With LDA, we obtain for wurtzite AlN with Zn on 25% of the cation sites and Si on 25% of the cation sites (stress-free, one quasi-random Al24Zn12Si12N48 cell) (remark: the same calculation in r2SCAN+rVV10 missed its lab check) an optical dielectric constant normal to the c-axis of 4.92 and a high-frequency relative permittivity ε$_{∞}$ along c of 5.12. With HISS, we obtain for an aluminum dopant on a silicon site in zircon-type hafnium(IV) silicate (total magnetic moment 1 μB for q = 0 and 0 μB for q = -1) (remark: the same atoms are lower as another defect; this method missed its lab check) a (0/1-) thermodynamic transition level above the valence band edge of 1.26 eV and a (0/1-) thermodynamic transition level below the conduction band edge of 6.95 eV. Calculations on one CO molecule in hydrogenated amorphous silicon carbonitride (SiCN:H) with 21% H (modelled as Si46N32C26H28) with transition-state theory on rev-vdW-DF2 on r2SCAN+rVV10 geometries (remark: not checked against measurements; the glass is a bond-switching model; for the intact gas, which may also react with the glass; may be too low, as a cell with no path isn't counted; uncertain by an order of magnitude or more; a real film may be far more permeable; in some cells the gas reacts beyond the saddle) yield a log₁₀[P/(mol m⁻¹ s⁻¹ Pa⁻¹)] for the dilute gas at 25 °C, 3-cell median of -42.4, a log₁₀[P/(mol m⁻¹ s⁻¹ Pa⁻¹)] for the dilute gas at 200 °C, 3-cell median of -32.6 and a log₁₀[P/(mol m⁻¹ s⁻¹ Pa⁻¹)] for the dilute gas at 400 °C, 3-cell median of -27.6. Calculations on surface-bound SiH$_{2}$N(C(CH$_{3}$)(NCH(CH$_{3}$)$_{2}$))(CH(CH$_{3}$)$_{2}$) on the Cu(111) slab with rev-vdW-DF2 (remark: this method missed its lab check) yield a ΔE$_{form}$ (ref. CH$_{4}$(g), NH$_{3}$(g), SiH$_{4}$(g), H$_{2}$(g)) of 5.24 eV. Calculations on an isolated pair of neutral Sc and Rb atoms (lowest electronic state found, relative to the separate atoms) with scalar-relativistic LDA (remark: not checked against measurements) yield a two-body interaction energy at 1.2 Å separation of 61.31 eV, a two-body interaction energy at 1.3 Å separation of 42.21 eV, a two-body interaction energy at 1.4 Å separation of 29.12 eV, a two-body interaction energy at 1.5 Å separation of 20.04 eV, a two-body interaction energy at 1.6 Å separation of 13.71 eV and a two-body interaction energy at 1.8 Å separation of 6.293 eV. With LAK on r2SCAN geometries, we obtain for an O atom (of a hydroxyl; neighbours Ga at 1.86 Å (which has 4 O), In at 2.09 Å (6 O); H at 1.034 Å; 1.03 Å from the defect) at interstitial H (charge +1; as a hydroxyl; nearest metals Ga at 2.5 Å, Ga at 2.5 Å, In at 2.6 Å, Ga at 2.7 Å and In at 3.1 Å) in amorphous mixed oxide of indium, gallium and zinc in the atomic proportions 2:2:1 (remark: such values missed their lab check; a learned potential made the glass) an electric quadrupole coupling constant C_Q of the O-17 nucleus of 5.59 MHz and a quadrupolar asymmetry parameter η$_{Q}$ of 0.33. With r2SCAN-D4//PBE0-D3(BJ), we obtain for the gas-phase reaction [Zn(NCO)2]2 → 2 Zn(NCO)2 (remark: not checked against measurements) a ΔH$_{diss}$ at 298 K of 118.1 kJ mol⁻¹. Calculations on a niobium dopant on a carbon site in 4H-carborundum in P6$_{3}$mc (Wyckoff 2a site, 4-fold coordinated by Si, mean neighbour distance 1.89 Å) with HSE06 yield a ZPL (e⁻ capture at q = +2) of 1.82 eV, a lattice relaxation energy for electron capture by the +2 charge state of 0.28 eV, an average phonon energy for electron capture in charge state +2 of 81 meV, a lower bound on the Huang–Rhys factor S for electron capture in charge state +2 of 3.5, a classical ΔE$_{b}$ for nonradiative electron capture at charge +2 of 2.09 eV and a PL peak position for radiative electron capture by the +2 charge state of 1.54 eV. Calculations on the reaction MoOF4 → MoOF3* + F* at a full inhibitor layer of bis(dimethylamino)dimethylsilane (bound by SiMe2(NMe2)2 → SiC6H17N2* + ½ H2; 2.0 per nm²), less one molecule per cell, on Mo(110) (clean surface) (supercell area 1.54 nm², p$_{gas}$ = 10 Pa) with transition-state theory on r2SCAN+rVV10 (remark: not checked against measurements; with estimated vibrations) yield an E$_{a}$(from adsorbed state, 400 °C) in the Arrhenius rate law of 0.22 eV, a log10 of the first-order pre-exponential factor for reaction of the adsorbed species in s⁻¹ at 400 °C of 13.2, a base-10 logarithm of the unimolecular rate constant from the adsorbed state in s⁻¹ at 400 °C of 11.6, a log10 of the reverse rate constant in s⁻¹ at 400 °C of 10.3 and a log10 of the site-normalized forward reaction rate in s⁻¹ at 400 °C, treating the reaction as irreversible of 4.2. Calculations on the aqueous cleavage of the Si-N bond of Si(OH)3-N(SiH3)2 (a cluster model of silicon nitride) by NH2OH (by its O) (3 additional explicit water molecules, 1 M etchant, associative mechanism) with ωB97M-V/SMD//B3LYP-D4 (remark: this method missed its lab check) yield an electronic energy of the product complex relative to the isolated reactants of -55.2 kJ mol⁻¹. With optB88-vdW//rev-vdW-DF2, we obtain for the surface reaction SiH$_{4}$_ads + F_ads → SiH$_{3}$_ads + HF_ads on Si-terminated Mo$_{3}$Si(110) (remark: not checked against measurements) a Δ$_{r}$E for separately adsorbed species of 1.30 eV. With PBE0-D3(BJ)/SMD//B3LYP-D4, we obtain for the formation of NH$_{3}$ and TiF(OH)$_{3}$ from HF and Ti(OH)$_{3}$(NH$_{2}$) in aqueous solution (undissociated solutes at 1 mol L⁻¹ in pure water, no explicit solvent molecules) (remark: checked against only a few measurements; the continuum hydrates HF too weakly) a G(products) − G(reactants) at 25 °C of -61.6 kJ mol⁻¹. Calculations on an unsupported (111) film with a thickness of 1.07 nm, made of nickel monoaluminide (NiAl) in Pm$\bar{3}$m (13 atomic planes, Al termination on each side, ordered Cl adsorption on the top surface at 7.1 atoms nm⁻²) with RPBE on rescaled r2SCAN geometries (remark: not checked against measurements) yield a chlorine adsorption energy ΔE$_{ads}$ per adatom (referenced to ½ Cl$_{2}$, negative if favorable, without zero-point correction) of -2.14 eV. Calculations on Ti in place of Hf at the 180° domain wall on (100) in polar orthorhombic (Pca21) Hf0.5Zr0.5O2 (with the tetragonal pattern reversed and the polar layers in register, cations ordered in planes that alternate along c, charge 0, defect at (0, 0, 0) of the non-polar parent's cell, one defect per 51 Å² of wall, wall moving with oxygen crossing the cation plane) with r2SCAN+rVV10 (remark: not checked against measurements) yield a DW migration barrier, defect-free, same wall area of 0.112 eV. With scalar-relativistic r2SCAN, we obtain for a pair of neutral Na and Bi atoms in vacuum (lowest-energy electronic state found) an energy gap between the two lowest electronic configurations found at 2.4 Å of 0.45 eV and an energy gap between the two lowest electronic configurations found at 2.6 Å of 0.62 eV. With LAK on r2SCAN geometries, we obtain for a Zn atom (bonded to 4 O; 2.49 Å from the defect) at an O vacancy holding two H (charge 0; as two H on metals; the missing O was bonded to 2 In and 2 Zn; nearest metals Zn at 1.9 Å, In at 2.1 Å, In at 2.2 Å, Zn at 3.0 Å and Zn at 3.3 Å) in amorphous In-Zn-O with In:Zn = 1:2 (remark: such values missed their lab check; a learned potential made the glass) a C_Q (e²qQ/h) of ⁶⁷Zn of -22.3 MHz. With r2SCAN ΔSCF on r2SCAN+rVV10 geometries, we obtain for a C atom (bonded to 2 H and 2 C; 2.9 Å above the adsorbate-free surface's top heavy atom) of intact adsorbed butanal on clean (100)-oriented TiN surface (surface coverage 0.86 nm⁻²) (remark: not checked against measurements; the hole is probably overscreened in this small cell) a core-level C 1s binding-energy shift (relative to C bonded to 2 H and 2 C in gaseous butanal, 1.52 and 1.52 Å from its heavy neighbours, after adding the adsorbate-free surface's work function) of -2.59 eV and a final-state (screening) part of the C 1s shift (relative to C bonded to 2 H and 2 C in gaseous butanal, 1.52 and 1.52 Å from its heavy neighbours, after adding the adsorbate-free surface's work function) of -2.19 eV. With LAK, we obtain for SrZnSb2 in Pnma (r2SCAN structure, axes b < c < a) (remark: without dispersion, so weakly bound layers or chains may lie too far apart; its Fermi surface is small, so slight doping could change this greatly) a ballistic conductance per unit area across the (111) plane of 0.0208 ×10¹⁵ S/m². With r2SCAN ΔSCF on r2SCAN+rVV10 geometries, we obtain for an I atom (bonded to C, and to Hf of the surface) of intact adsorbed EtI on hydroxylated monoclinic HfO$_{2}$($\bar{1}$11) surface (2.3 terminal OH/nm², 2.3 bridging OH/nm²) (surface coverage 0.76 nm⁻²) (remark: not checked against measurements) a core-level I 3d5/2 binding-energy shift (relative to I bonded to C in gaseous EtI) of -0.34 eV, an initial-state part of the I 3d5/2 shift (relative to I bonded to C in gaseous EtI) of 0.99 eV and a final-state (screening) part of the I 3d5/2 shift (relative to I bonded to C in gaseous EtI) of -1.33 eV. Calculations on a pair of neutral C and Mn atoms in vacuum (lowest state found, referenced to the free atoms) with scalar-relativistic PBE0 (remark: not checked against measurements) yield a two-body interaction energy at 1.4 Å separation of -2.163 eV. With r²SCAN, we obtain for an O atom (neighbours Zn at 1.90 Å (which has 3 O), Ga at 1.94 Å (4 O), Zn at 1.98 Å (4 O), In at 2.48 Å (6 O)) in a-InGaZnO$_{4}$ (low density, 4.75 g/cc) (pristine, quenched model 2) (remark: not checked against measurements; a learned potential made the glass) a ΔE$_{B}$(O 1s, initial state) with respect to the pristine-film O average of 0.59 eV. Calculations on the acid ionization of [Zn(C$_{2}$O$_{4}$)(H$_{2}$O)$_{4}$] to [Zn(C$_{2}$O$_{4}$)(OH)(H$_{2}$O)$_{2}$]⁻ and H⁺ with loss of H$_{2}$O in aqueous solution (ligand, in any protonation state: oxalate) with ωB97M-V/SMD//B3LYP-D4 with no outer waters and a literature proton hydration energy (remark: this method missed its lab check; the method's mean absolute error on like measurements is 4.1 log units) yield a −log₁₀ K$_{a}$ (T = 25 °C) of 7.9 and a ΔG° of reaction at 25 °C of 44.8 kJ mol⁻¹. Calculations on (CH3)2NNH2* on the Mo/N-terminated β-Mo2N(001) surface with rev-vdW-DF2 (remark: this method missed its lab check on binding energies) yield a harmonic-oscillator adsorption free energy at 10 Pa, 200 °C of -0.45 eV, a harmonic-oscillator adsorption free energy at 10 Pa, 300 °C of -0.17 eV and a harmonic-oscillator adsorption free energy at 10 Pa, 400 °C of 0.10 eV. With detailed balance with unit sticking on optB88-vdW//rev-vdW-DF2, we obtain for SiBr$_{2}$I$_{2}$ on Si-terminated C54-TiSi$_{2}$(111) (remark: the same calculation in rev-vdW-DF2 missed its lab check on binding energies) a log10 of the desorption rate constant in s⁻¹ at 200 °C of 10.0, a log10 of the desorption rate constant in s⁻¹ at 300 °C of 11.2 and a log10 of the desorption rate constant in s⁻¹ at 400 °C of 12.1.